Simulation summary

GaN, As_N-Be_Ga pair, charge 0, Cs symmetry, local vibrational mode: the 2nd highest of 2, in a phonon gap by PBEsol at r2SCAN's lattice (remark: its lab check passed, but had no case like this) -> mode frequency (harmonic) 401 cm-1
low-cristobalite SiO2(101) carrying 4.9 single (Q³) SiOH groups per 100 Å², reaction O-GaEt2* + N2O → O-GaEt(OEt)* + N2 (oxidant's insertion; following O-H* + GaEt3 → O-GaEt2* + C2H6; the grafted Ga is bonded to one O and one OH of the surface), cell area 1.63 nm² by r2SCAN+rVV10 -> ε_HOMO of the starting slab relative to the vacuum level -6.14 eV, vacuum-aligned lowest empty level of the slab before the surface reaction -1.47 eV, μz(TS) − μz(initial surface) per cell with z pointing out of the surface 0.21 e Å
bare β-Si3N4 (0001) surface, surface N atom (bonded to 2 Si, and to C of the adsorbate; 0.2 Å below the adsorbate-free surface's top heavy atom; one of 3 alike) beside intact adsorbed W(CO)6, adsorption density 0.67 nm⁻² by r2SCAN ΔSCF on r2SCAN+rVV10 geometries (remark: its lab check passed, but had no case like this; the surface is metastable, as it has a lower form) -> BE(N 1s) relative to E_vac of the surface prior to adsorption (single-line experimental calibration) 403.45 eV, N 1s core-level shift with respect to the substrate line 0.81 eV, initial-state N 1s chemical shift referenced to the substrate signal 1.04 eV, ΔBE_final(N 1s) vs. substrate peak -0.23 eV
4H-SiC, Cr_i defect, 4H, q = +1, 1 unpaired spin(s), phonon–carrier scattering neglected, 1×10^20 cm⁻³ defects by PBEsol (partly with r2SCAN force constants) + T-matrix and Boltzmann transport (remark: the same calculation in r2SCAN missed its lab check on dopants that give free carriers; the defect's scattering is probably a little low; leaves out scattering by the defect's spin or reorientation) -> defect contribution to the mean phonon scattering rate at 2 THz 0.33 ns⁻¹, defect contribution to the mean phonon scattering rate at 3 THz 1.8 ns⁻¹, defect contribution to the mean phonon scattering rate at 4 THz 6.3 ns⁻¹, defect contribution to the mean phonon scattering rate at 6 THz 40 ns⁻¹, defect contribution to the mean phonon scattering rate at 8 THz 130 ns⁻¹, defect contribution to the mean phonon scattering rate at 12 THz 130 ns⁻¹
Ir(111)-(2×2)-O (θ = 1/4, fcc sites), C atom (bonded to 3 H and C; one of 3 alike) of intact adsorbed tBuOH, adsorption density 0.98 nm⁻² by RPBE ΔSCF on r2SCAN+rVV10 geometries (remark: not checked against measurements; the hole is probably overscreened in this small cell) -> core-level C 1s binding-energy shift (relative to C bonded to 3 H and C in gaseous tBuOH, after adding the adsorbate-free surface's work function) -0.42 eV
complex of one oxygen vacancy and 2 hydrogen atoms near the a-La2O3/a-HfO2 interface, 0.5 Å deep in a-HfO2, measured from interface 1 by r2SCAN meta-GGA (remark: one site in one model; the passivant doesn't stay bonded at the defect; includes a wider rearrangement of the stack; its depth differs with its charge; the same calculation in HSE06 missed its lab check) -> thermodynamic transition level ε(+4/+2) relative to the valence band maximum of amorphous La2O3 1.58 eV
Hf(NMe2)4 adsorbed on bare tetragonal W2N(001), of the β-Mo2N type, 0.68 intact molecules per nm² by r2SCAN+rVV10 (remark: the surface is metastable, as it has a lower form) -> deformation energy of the substrate 0.64 eV, adsorbate deformation energy 2.52 eV, interaction energy (E_int) of the distorted fragments, adsorbate and surface -8.03 eV, non-local van der Waals contribution to the adsorption energy -1.46 eV
amorphous In-Ga-Zn-O (In:Ga:Zn = 4:1:1), O atom (bonded to 2 In and 1 Zn; 3.40 Å from the defect) at interstitial H (charge -1; as H on metal; nearest metals Zn at 1.6 Å, In at 2.4 Å, Ga at 2.9 Å, In at 3.0 Å and In at 3.0 Å) by r2SCAN meta-GGA (remark: such values missed their lab check; a learned potential made the glass; usually not the lowest form at this charge) -> ¹⁷O quadrupolar coupling constant C_Q 5.27 MHz, quadrupolar asymmetry 0.73
an N vacancy near the interface of SiO2 on the polar faces of Al0.25Ga0.75N, 5.9 Å into the Al0.25Ga0.75N from interface 2, the N face, (000-1), of Al0.25Ga0.75N against SiO2, total charge +1, reaction: the N vacancy + H2 → 2 H on its cations by r2SCAN meta-GGA (remark: one path at one site in one model; the H2 is bound to the site; the start was held apart, and is no minimum; not checked against measurements) -> reaction energy -2.18 eV
bare rutile SnO2(110), ordered monolayer of the thiol C6HF5S (R-SH → RS* + H*, R = pentafluorophenyl, H* on a surface anion), 3.11 × 10¹⁴ molecules/cm², 2 per cell by rev-vdW-DF2 (remark: sensitive to the slab's thickness) -> average number of molecule–surface bonds 1 per molecule, average length of the bonds between the molecule's sulfur and surface tin 2.57 angstrom
the reaction CH3CH2I* → CH3CHI* + H* on Mo(110) precovered with 1.8 CH2CHCHCH2 per nm², 1.12 nm² cell by harmonic transition-state theory on optB88-vdW//rev-vdW-DF2 (remark: the same calculation in rev-vdW-DF2 missed its lab check on clean surfaces' barriers; the layer has a lower arrangement that the search missed; any barrier to entering the layer is left out; only an estimate, as no saddle converged; may be too fast, as any rise to the separated fragments isn't counted; a reactant or product has no intact minimum; further bonds break past the saddle) -> decadic logarithm of the reactive sticking coefficient at 300 °C in the absence of blocking by the layer 0.0
the reaction HCOOH* → HCO* + OH* on Ru(0001) precovered with 5.9 CH3 per nm², 1.02 nm² cell by harmonic transition-state theory on optB88-vdW//rev-vdW-DF2 (remark: the same calculation in rev-vdW-DF2 missed its lab check on clean surfaces' barriers) -> log10 of the forward rate constant in s⁻¹ at 200 °C 10.0, log10 of the forward rate constant in s⁻¹ at 300 °C 10.4, log10 of the forward rate constant in s⁻¹ at 400 °C 10.7
nonpolar orthorhombic Pbcn polymorph of Hf0.25Zr0.75O2 at an Ti cation fraction of 3.12%, zero pressure, one Zr24Hf7TiO64 SQS by r2SCAN+rVV10 -> volume/cation 36.47 Å3
supported 2-atom Fe cluster on bare NiSi(010) (Pnma, shortest axis along b), most stable isomer identified, with any surface reaction by r2SCAN+rVV10 (remark: may include a change of the surface itself; it reacts with the surface, and a lower structure may well be missing; the thin slab distorts; the surface is metastable, as it has a lower form) -> shortest Fe-Fe distance in the cluster 3.08 angstrom, nearest-neighbour distance to surface Si 2.28 angstrom, qB(cluster) 0.33 e, Hirshfeld-partitioned net spin moment on the supported cluster 5.0 μ_B, metal–support adhesion energy of the whole cluster, with the free cluster held in its adsorbed shape (positive if bound) 8.48 eV
AlN, Mg_Al-H_i pair, total magnetic moment 0 μB for q = 0 and 1 μB for q = -1, metastable configuration at q = -1 by r2SCAN meta-GGA (remark: one charge is never the lowest (negative U); one vibration describes it poorly; other motions may carry the capture; from an extrapolated curve; such barriers missed their lab check, and real ones can be far lower) -> activation barrier for capture of a hole at charge -1, Marcus model 0.22 eV
Ti-O hydrolysis step in acidic wet etching of TiO2 (modeled by the Ti(OH)F2-OTi(OH)3 cluster) with aqueous H3O⁺, with 3 extra water molecules treated explicitly, 1 mol L⁻¹ etchant, via hydrolysis by PBE0-D3(BJ)/SMD//B3LYP-D4 (remark: this method missed its lab check; includes the metal's uptake of water; the metal may hold too few waters; forms with a further bridge, which can be much lower, were left out) -> Gibbs free energy of the reactant complex relative to the separated reactants at 25 °C -12.0 kJ mol⁻¹, free energy change from the separate reactants to the Ti-O bond-breaking transition state at 25 °C 31.9 kJ mol⁻¹, ΔG of the product complex vs. separated reactants (25 °C) 16.7 kJ mol⁻¹